compound; symmetry; theory; enthalpy of formation [eV atom⁻¹]; lab value
Rb3Mn2P2Cl; I4mm; r2SCAN+rVV10; -1.02; -
CdNi2O4; I41/amd; r2SCAN+U+rVV10; -1.05; -
monoclinic Pb₂WO₅; C2/c; r2SCAN; -1.83; -
orthorhombic Cs₂TlGaH₄; Amm2; r2SCAN; -0.20; -
ZrZn3; P63/mmc; r2SCAN; -0.32; -
changchengite (BiIrS); -; r2SCAN; -0.34; -
rhombohedral LuF₃; R3̄c; r2SCAN+U+rVV10; -4.30; LuF3 (orthorhombic, Pnma): formation enthalpy = -1681.1 kJ/mol (298 K)
trigonal HgB₂C₈N₈; P3̄m1; r2SCAN+rVV10; 0.37; -
antifluorite Cu₂Te; -; r2SCAN; 0.09; Cu2Te (phase not stated): formation enthalpy = -10 kcal/mol (298 K)
orthorhombic Ag₃PS₄; Pmn2₁; r2SCAN+D4; -0.27; -
orthorhombic Na₂GeO₃; Cmc2₁; HSE06; -1.83; -
cubic LiRhBe₄; F4̄3m; PBE; -0.28; -